DFT results

Q: What does DFT (r2SCAN) give for the 121Sb Mössbauer spectrum of Rh8InSb2 [Immm]?
A: The isomer shift against InSb (Sb) is 2.38 mm/s, the quadrupole coupling (Sb) is 2.06 mm/s, the field gradient Vzz (Sb) is -4.70 ×10²¹ V/m² and the field gradient's asymmetry (Sb) is 0.37.

Task: estimate the DFT (r2SCAN) result for the 121Sb Mössbauer spectrum of Ac2InSbO7 [Imma, orthorhombic].
Answer: isomer shift against InSb (Sb) 7.50 mm/s, quadrupole coupling (Sb) -5.68 mm/s, field gradient Vzz (Sb) 13.0 ×10²¹ V/m² and field gradient's asymmetry (Sb) 0.20

Task: estimate the DFT (r2SCAN) result for the 121Sb Mössbauer spectrum of HfTcFeSb [F-43m, cubic].
Answer: isomer shift against InSb (Sb) 4.06 mm/s and quadrupole coupling (Sb) 0.00 mm/s

Q: What does DFT (r2SCAN) give for the 121Sb Mössbauer spectrum of ZrNiSb [Pnma, orthorhombic]?
A: The isomer shift against InSb (Sb) is 2.93 mm/s, the quadrupole coupling (Sb) is -4.06 mm/s, the field gradient Vzz (Sb) is 9.26 ×10²¹ V/m² and the field gradient's asymmetry (Sb) is 0.13.

Q: What does r²SCAN+rVV10 give for the 121Sb Mössbauer spectrum of AgSbH2Cl8 [C2/m, monoclinic]?
A: The isomer shift against InSb (Sb) is 4.41 mm/s, the quadrupole coupling (Sb) is 1.86 mm/s, the field gradient Vzz (Sb) is -4.24 ×10²¹ V/m² and the field gradient's asymmetry (Sb) is 0.17.

Task: estimate the DFT (r2SCAN) result for the 121Sb Mössbauer spectrum of Ca4SnSb [P4/mmm, tetragonal].
Answer: isomer shift against InSb (Sb) 1.77 mm/s, quadrupole coupling (Sb) 0.46 mm/s, field gradient Vzz (Sb) -1.04 ×10²¹ V/m² and field gradient's asymmetry (Sb) 0.00

Task: estimate the DFT (r2SCAN) result for the 121Sb Mössbauer spectrum of K3Cd2SbO6 [C2/m, monoclinic].
Answer: isomer shift against InSb (Sb) 7.27 mm/s, quadrupole coupling (Sb) -0.90 mm/s, field gradient Vzz (Sb) 2.06 ×10²¹ V/m² and field gradient's asymmetry (Sb) 0.10

Task: estimate the DFT (r2SCAN) result for the 121Sb Mössbauer spectrum of RhPd14Sb [Amm2, orthorhombic].
Answer: isomer shift against InSb (Sb) 1.71 mm/s, quadrupole coupling (Sb) 1.25 mm/s, field gradient Vzz (Sb) 2.85 ×10²¹ V/m² and field gradient's asymmetry (Sb) 0.97